First-principles data

Task: estimate the HSE06 result for Gd$_{2}$Co$_{2}$Si$_{5}$Ge in #38.
Answer: density of states within about 0.2 eV of the Fermi energy 0.220 states/eV per atom, spin polarisation of the electronic states near the Fermi level 0.11 % and largest atomic spin magnetic moment 7.076 μB

Task: estimate the r²SCAN-L result for Ni$_{2}$AgGa$_{2}$ in #164 (at the lattice parameters of Pt$_{2}$AgGa$_{2}$).
Answer: density of states within about 0.2 eV of the Fermi energy 0.568 states/eV per atom

Task: estimate the r²SCAN+rVV10 result for Pt$_{2}$Cd$_{3}$ in #164.
Answer: density of states within about 0.2 eV of the Fermi energy 0.357 states/eV per atom

Task: estimate the HSE06 result for SrPd$_{7}$ in #225.
Answer: density of states within about 0.2 eV of the Fermi energy 0.987 states/eV per atom

Task: estimate the PBEsol result for Pd$_{5}$Ag in #123.
Answer: density of states within about 0.2 eV of the Fermi energy 1.707 states/eV per atom

Q: What does r2SCAN give for TaRuAl in I4mm (on the lattice of MoRuAl)?
A: The density of states within about 0.2 eV of the Fermi energy is 0.585 states/eV per atom, the avg. Fermi velocity v$_{F}$ is 3.196 10⁵ m/s, the unscreened plasma energy averaged over polarisation directions is 3.728 eV, the ħω_p,ab is 3.583 eV, the unscreened plasma frequency along c is 4.004 eV and the (ρλ)_avg over directions is 12.57 10⁻¹⁶ Ω m².

Task: estimate the LDA result for TaRh2Al in P4/mmm.
Answer: density of states within about 0.2 eV of the Fermi energy 0.512 states/eV per atom and avg. Fermi velocity v$_{F}$ 5.848 10⁵ m/s

Q: What does MN12-L give for CuZr2Sb3 in P-4m2?
A: The density of states within about 0.2 eV of the Fermi energy is 0.492 states/eV per atom.

Q: What does LDA give for GaAs in #129?
A: The density of states within about 0.2 eV of the Fermi energy is 0.279 states/eV per atom and the avg. Fermi velocity v$_{F}$ is 4.267 10⁵ m/s.

Task: estimate the LDA result for VRhGa in I4mm.
Answer: density of states within about 0.2 eV of the Fermi energy 0.852 states/eV per atom and avg. Fermi velocity v$_{F}$ 2.608 10⁵ m/s

Task: estimate the LDA result for VZn2Al in P4/mmm.
Answer: density of states within about 0.2 eV of the Fermi energy 0.346 states/eV per atom and avg. Fermi velocity v$_{F}$ 4.292 10⁵ m/s

Q: What does PBEsol give for TiPd$_{4}$ in #87?
A: The density of states within about 0.2 eV of the Fermi energy is 1.005 states/eV per atom, the shear modulus (VRH average) is 65.78 GPa, the Young's modulus E in the Hill approximation is 177.9 GPa, the second-order elastic constant C$_{11}$ is 276.5 GPa, the second-order elastic constant C$_{12}$ is 146.0 GPa and the second-order elastic constant C$_{13}$ is 178.4 GPa.

Task: estimate the PBEsol result for Y$_{2}$RuZn in #123.
Answer: density of states within about 0.2 eV of the Fermi energy 0.675 states/eV per atom, shear modulus (VRH average) 38.14 GPa, Young's modulus E in the Hill approximation 99.68 GPa, second-order elastic constant C$_{11}$ 152.9 GPa, second-order elastic constant C$_{12}$ 63.90 GPa and second-order elastic constant C$_{13}$ 60.54 GPa

Q: What does r²SCAN+SOC give for Y$_{2}$ZrP$_{3}$ in #139 (+0.5% (001) biaxial strain)?
A: The density of states within about 0.2 eV of the Fermi energy is 0.256 states/eV per atom, the ΔE vs. the undeformed cell is 0.881 meV per atom and the mean in-plane normal stress in the tension-positive convention is 1.328 GPa.

Q: What does optB86b-vdW give for Zr$_{2}$Co$_{2}$NiIr in #12?
A: The density of states within about 0.2 eV of the Fermi energy is 1.220 states/eV per atom.

Q: What does r2SCAN give for Sc$_{3}$Te$_{2}$Se in #164 (uniaxial strain ε = -3% along [0001])?
A: The density of states within about 0.2 eV of the Fermi energy is 0.716 states/eV per atom, the ΔE vs. the undeformed cell is 4.204 meV per atom and the applied uniaxial stress (σ > 0 for tension) is -1.932 GPa.